clean 2×1-reconstructed Si₀.₂₅Ge₀.₇₅(001) surface, gain peak (mostly the Si-H stretch of SiH bonded to two Ge and Si) in the infrared difference spectrum (after less before, reacting groups only, field normal to the surface, 20 cm-1 line width) of the step AsH3(g) → AsH2* + H* (at the two atoms of one dimer (bare Si and bare Si)), 2.5 nm² per periodic cell
functional: r²SCAN+rVV10
remark: not checked against measurements; the product may have lower forms
infrared intensity gained (per cell, as that of one line of the same height): 15 km/mol

amorphous oxide of In and Ga in the atomic ratio 1:5, O atom (bonded to 3 Ga; 2.77 Å from the defect) at an O vacancy (charge 0; the missing O was bonded to 4 Ga; nearest metals Ga at 1.9 Å, Ga at 1.9 Å, Ga at 2.4 Å, Ga at 2.8 Å and Ga at 3.1 Å)
functional: HSE06 on r²SCAN geometries
remark: such values missed their lab check; a learned potential made the glass; includes a lasting rearrangement of the glass
quadrupole coupling C_Q of ¹⁷O: 5.87 MHz

gaseous SiMe2(NC4H8), name: dimethyl(pyrrolidino)silicon
functional: binary-encounter-Bethe (BEB) theory on G0W0 levels//ωB97X-D3(BJ)
remark: this method missed its lab check
peak total electron-impact ionization cross section: 23.9 Å²

bare GaN(101̄0), reaction NH3(g) → NH2* + H* (dissociative adsorption; NH2 goes to the B atom and H to the N atom) at two bonded surface atoms (bare B and bare N), in-plane supercell area 1.32 nm²
functional: transition-state theory on rev-vdW-DF2//r²SCAN+rVV10
remark: r2SCAN+rVV10 missed its lab check on barriers; a higher saddle may lie on the way; the adsorbed state is at another site
log10 of the rate constant of crossing the barrier in s⁻¹ (from the adsorbed state, 700 °C): 5.0
log10 of the rate constant of crossing the barrier in s⁻¹ (from the adsorbed state, 900 °C): 6.4
log10 of the rate constant of crossing the barrier in s⁻¹ (from the adsorbed state, 1100 °C): 7.4

bare C54-TiSi2(001), surface Ti atom (bonded to 7 Si, and to F of the adsorbate; level with the adsorbate-free surface's top heavy atom) beside reacted SF4 (split into S (on Si and Ti), 3 × F (on Ti) and F (on Si and Ti)), coverage 0.64 per nm²
functional: r²SCAN on r²SCAN+rVV10 geometries
remark: the thin slab distorts; the surface is metastable, as it has a lower form; other products may be lower
Bader charge of Ti (ground state): 1.29 e
Bader charge of Ti (with the core hole, counting its charge): 0.89 e

•Si≡O_3 centre near the Si(001)/SiO₂ interface (model 4), 3.3 Å into the amorphous SiO2 from interface 1, total charge +1, reaction: Si-H + H on an anion → bare Si + H2
functional: hybrid DFT (HSE06)
remark: one path at one site in one model; this method missed its lab check
energy of the initial state relative to the neutral dangling bond alone, H2 in the gas and a hole at the valence edge of Si: -1.44 eV
energy of the transition state relative to the neutral dangling bond alone, H2 in the gas and a hole at the valence edge of Si: -0.39 eV
energy of the final state relative to the neutral dangling bond alone, H2 in the gas and a hole at the valence edge of Si: -0.62 eV

Mo(110) with no preadsorbed species, band of the antisymmetric deformation of CH3 bonded to Ga (2 modes per cell) at the reacting site after the step GaMe3 → GaMe2* + Me*, 1.1 nm² per periodic cell
functional: rev-vdW-DF2
remark: not checked against measurements; the product may have lower forms
infrared intensity (per cell, field normal to the surface): 0.1 km/mol

amorphous Ga-Zn oxide (Ga:Zn = 1:5), O atom (bonded to 4 Zn at 1.92 to 2.04 Å), defect-free, quenched sample 5
functional: HSE06 on r²SCAN geometries
remark: such values missed their lab check; a learned potential made the glass
quadrupole coupling C_Q of ¹⁷O: 3.01 MHz